Simulation summary

Crystal & Space group & Method & Result \\
\hline
cubic LiCl(100)/orthorhombic GeS(100) heterostructure & - & r²SCAN+rVV10 with HSE06 band edges & barrier height for holes going from LiCl to GeS -2.61 eV; barrier height for electrons going from GeS to LiCl 3.60 eV \\
rhombohedral BaSiF6(11-20)/SnSe(100) (Pnma) heterostructure & - & r²SCAN+rVV10 with HSE06 band edges & barrier height for holes going from BaSiF6 to SnSe -5.68 eV; barrier height for electrons going from SnSe to BaSiF6 3.65 eV \\
cubic SrS(100)/cubic CaSe(100) heterostructure & - & r²SCAN+rVV10 with HSE06 band edges & barrier height for holes going from SrS to CaSe -0.745 eV; barrier height for electrons going from CaSe to SrS -0.175 eV \\
FeCrV2 & Fm-3m, No. 225 & DFT (r2SCAN) & E_f -0.06 eV atom⁻¹ \\